{"formula": "trigonal ordered CdSe0.5Te0.5", "sg": "P3m1, no. 156", "xc": "SevenNet-l3i5 (machine-learned potential)", "V/N [Å³ per atom]": 33.2}
{"formula": "orthorhombic GaAlNAs", "sg": "Pmc2_1, no. 26", "xc": "PBE", "remark": "doubtful: it includes the strain energy of another functional's geometry", "relative energy vs. Pm ordering [meV per atom]": -18.59}
{"formula": "monoclinic ordered Hf0.5Zr0.5N", "sg": "C2/m, no. 12", "xc": "MACE-MPA-0 (machine-learned potential)", "ΔE_f [eV atom⁻¹]": -1.79}
{"formula": "CuAu-I ordered In0.5Ga0.5As", "sg": "P-4m2, no. 115", "xc": "r2SCAN", "remark": "doubtful: the gap is so narrow that the bands may be inverted", "m_h* (harmonic average over directions) [mₑ]": 0.054}
{"formula": "trigonal AuGaSe2", "sg": "P3m1, no. 156", "xc": "SevenNet-l3i5 (machine-learned potential)", "V/N [Å³ per atom]": 26.7}
{"formula": "rhombohedral InBBi2", "sg": "R3m, no. 160", "xc": "r2SCAN", "V/N [Å³ per atom]": 27.4}
{"formula": "trigonal ordered MoS0.25Se1.75", "sg": "P3m1, no. 156", "case": "+0.8% biaxial strain parallel to (0001)", "xc": "PBE+D3(BJ)", "m_h* (harmonic average over directions) [mₑ]": 0.985, "E(ε) − E(0) [meV per atom]": 1.603, "mean in-plane stress σ_∥ (positive = tensile) [GPa]": 1.780}
{"formula": "cubic nickel (Ni)", "sg": "Fm-3m, no. 225", "experimental value": "saturation moment per atom 0.606 μB (fcc, 0 K)", "xc": "r2SCAN", "magnetic moment [Bohr magnetons per atom]": 0.72}